Compound & Symmetry & Case & Functional & Specific surface energy [J m-2] \\
\hline
Ba2Re2O9 & Pnma & (100) surface & DFT (r2SCAN) & 0.4 \\